Calculated properties

Formula & Symmetry & Functional & Result & experiment \\
\hline
Zr$_2$CSb$_2$ & P-3m1, no. 164 & r²SCAN+rVV10 & volumetric mass density 6.78 g/cc; cohesive energy E$_c$ 5.75 eV/atom; Fermi-level density of states 0.293 per eV per atom & - \\
Li8ZrO6 & R-3 & r2SCAN & volumetric mass density 3.04 g/cc; energy relative to competing phases -2 meV/atom; cohesive energy E$_c$ 4.74 eV/atom & density 2.99 g/cm³ \\
CdXe$_3$ & P6$_3$/mmc, no. 194 & r²SCAN+rVV10 & volumetric mass density 3.87 g/cc; energy relative to competing phases 279 meV/atom; cohesive energy E$_c$ 0.18 eV/atom & - \\
cubic perovskite MoNaO$_3$ & - & r2SCAN & volumetric mass density 4.80 g/cc; energy relative to competing phases 12 meV/atom; cohesive energy E$_c$ 5.23 eV/atom; Fermi-level density of states 0.21 per eV per atom & - \\
Rb2NiH4 & I4/mmm & r2SCAN & volumetric mass density 2.80 g/cc; energy relative to competing phases 4 meV/atom; cohesive energy E$_c$ 2.45 eV/atom & - \\
CaSnAs (calcium tin arsenide) & P4/nmm, no. 129 & r2SCAN & volumetric mass density 4.77 g/cc; energy relative to competing phases -3 meV/atom; cohesive energy E$_c$ 3.60 eV/atom; Fermi-level density of states 0.24 per eV per atom & - \\
AcBO$_3$ & R3m, no. 160 & r²SCAN+rVV10 & volumetric mass density 7.32 g/cc; energy relative to competing phases 62 meV/atom; cohesive energy E$_c$ 7.09 eV/atom & - \\
Tl$_3$BH$_4$Cl$_2$ & P3m1, no. 156 & vdW-DF-cx & volumetric mass density 5.69 g/cc; energy relative to competing phases 43 meV/atom & - \\